DFT results

Within DFT-r2SCAN, Cu<sub>2</sub>HgSiSe<sub>2</sub>S<sub>2</sub> (C2) is found to have a total magnetic moment per atom of 0.00 Bohr magnetons per atom.
Within DFT-HSE06, La<sub>2</sub>O<sub>3</sub> (lanthanum oxide) (Cmc2<sub>1</sub>) is found to have a total magnetic moment per atom of 0.00 Bohr magnetons per atom.
wurtzite beryllium sulfide was studied in DFT-HSE06, where its total magnetic moment per atom equals 0.00 Bohr magnetons per atom.
Sc2SnO4 (Pnma) was studied in DFT-r2SCAN, where its total magnetic moment per atom equals 0.00 Bohr magnetons per atom.
ZrTaC<sub>2</sub> (R-3m) was studied in DFT-r2SCAN, where its total magnetic moment per atom equals 0.00 Bohr magnetons per atom.
Ta<sub>2</sub>CAs (P6<sub>3</sub>/mmc) was studied in DFT-r2SCAN, where its total magnetic moment per atom equals 0.00 Bohr magnetons per atom.
LiB<sub>2</sub>C<sub>2</sub> (P-3m1) was studied in optB86b-vdW, where its total magnetic moment per atom equals 0.00 Bohr magnetons per atom.
Within r2SCAN+rVV10, Ag<sub>3</sub>Au<sub>3</sub>Ge<sub>10</sub>P<sub>12</sub> (R3m) is found to have a total magnetic moment per atom of 0.00 Bohr magnetons per atom.
Sr<sub>8</sub>Zr<sub>3</sub>TiGe<sub>4</sub>O<sub>24</sub> (Pm-3m) was studied in DFT-r2SCAN, where its total magnetic moment per atom equals 0.00 Bohr magnetons per atom.
Ni2SmB2C (I4/mmm) was studied in DFT-r2SCAN (remark: 4f moments left out), where its total magnetic moment per atom equals 0.00 Bohr magnetons per atom.
Within DFT-r2SCAN, V<sub>6</sub>FeSi (Pm-3) is found to have a total magnetic moment per atom of 0.00 Bohr magnetons per atom.
Within DFT-r2SCAN, TiVC2 (P63/mmc) is found to have a total magnetic moment per atom of 0.15 Bohr magnetons per atom.